Computed values

polar o-Hf0.5Zr0.5O2 with 6.25% of the cations replaced by Y and 1.56% of the O sites left vacant as compensation, -3% biaxially strained (001) film, disorder represented by a single Hf15Zr15Y2O63 SQS, concerted polarization flip via Pbcm as the oxygens pass between cations from one side of their plane to the other | r²SCAN+rVV10 (remark: not checked against measurements) | switching barrier 114.0 meV per formula unit | energy of the reversed state relative to the start, with the dopants left in place 2.3 meV per formula unit | spontaneous polarization (half the charge switched along c) 65.4 μC/cm²
wurtzite ZnO with Mg on 50% of the cation sites, stress-free, one quasi-random Zn24Mg24O48 cell, uniform polarization reversal through the layered hexagonal structure | DFT (r2SCAN) (remark: not checked against measurements) | switching barrier 37.6 meV per formula unit | energy of the reversed state relative to the start, with the dopants left in place 0.0 meV per formula unit
wurtzite GaN, (0001) film at -2% biaxial strain, lowest unconstrained path found for polarization reversal in 48 formula units | HSE06 on r²SCAN+rVV10 geometries (remark: not checked against measurements) | switching barrier 131.4 meV per formula unit
polar orthorhombic (Pca21) ZrO2 with Y on 12.5% of the cation sites and F on 6.25% of the anion sites, stress-free, one quasi-random Zr28Y4O60F4 cell, lowest unconstrained path found for polarization reversal in 32 formula units | DFT (PBEsol) (remark: not checked against measurements) | switching barrier 40.7 meV per formula unit
polar orthorhombic Hf0.5Zr0.5O2 (space group 29) with a cation-site Ti fraction of 6.25%, 0% biaxially strained (001) film, disorder represented by a single Hf15Zr15Ti2O64 SQS, concerted polarization flip via Pbcm as the oxygens pass between cations from one side of their plane to the other | DFT (r2SCAN) (remark: not checked against measurements) | switching barrier 152.4 meV per formula unit | energy of the reversed state relative to the start, with the dopants left in place 0.6 meV per formula unit | spontaneous polarization (half the charge switched along c) 70.7 μC/cm²
polar orthorhombic (Pca21) HfO2, stress-free, lowest unconstrained path found for polarization reversal in 32 formula units | DFT-LDA (remark: not checked against measurements) | switching barrier 59.7 meV per formula unit
polar o-ZrO2 with 12.5% of the cations replaced by B and 3.12% of the O sites left vacant as compensation, stress-free, single Zr28B4O62 special quasirandom structure, collective polarization reversal through the Pbcm intermediate with oxygen crossing the cation planes | HSE06 on r²SCAN+rVV10 geometries (remark: not checked against measurements; the polar phase is strongly distorted) | switching barrier 237.3 meV per formula unit
HfO2 (polar orthorhombic, No. 29) doped with La and Ta on 6.25% and 6.25% of the cation sites respectively, stress-free, single Hf28La2Ta2O64 special quasirandom structure, collective polarization reversal through the Pbcm intermediate with oxygen crossing the cation planes | DFT-LDA (remark: not checked against measurements) | switching barrier 148.8 meV per formula unit | energy of the reversed state relative to the start, with the dopants left in place 0.4 meV per formula unit | spontaneous polarization (half the charge switched along c) 67.9 μC/cm²
polar orthorhombic (Pca21) HfO2 with Y on 6.25% of the cation sites, Si on 3.12% of the cation sites and compensating vacancies on 1.56% of the O sites, stress-free, one quasi-random Hf29Y2SiO63 cell, uniform polarization reversal with the polar and spacer layers swapping roles | r²SCAN+rVV10 (remark: not checked against measurements; includes an atom's hop to another site; another path to the same state is lower) | switching barrier 99.4 meV per formula unit
polar orthorhombic (Pca21) HfO2 with Sn on 25% of the cation sites, stress-free, one quasi-random Hf24Sn8O64 cell, uniform polarization reversal through the tetragonal structure | HSE06 on r²SCAN+rVV10 geometries (remark: not checked against measurements; the tetragonal structure is distorted) | switching barrier 51.7 meV per formula unit
polar orthorhombic HfO2 (space group 29) with a cation-site Ti fraction of 3.12%, 0 GPa, one Hf31TiO64 quasirandom supercell, spatially uniform +P to −P switching, tetragonal pathway | r²SCAN+rVV10 (remark: not checked against measurements) | switching barrier 78.0 meV per formula unit | energy of the reversed state relative to the start, with the dopants left in place 0.0 meV per formula unit | spontaneous polarization (half the charge switched along c) 54.1 μC/cm²
polar orthorhombic (Pca21) HfO2 with Al on 6.25% of the cation sites and compensating vacancies on 1.56% of the O sites, (001) film at -1% biaxial strain, one quasi-random Hf30Al2O63 cell, uniform polarization reversal through the tetragonal structure | DFT (PBEsol) (remark: not checked against measurements; the tetragonal structure is distorted) | switching barrier 65.0 meV per formula unit | energy of the reversed state relative to the start, with the dopants left in place 37.0 meV per formula unit | spontaneous polarization (half the charge switched along c) 49.7 μC/cm²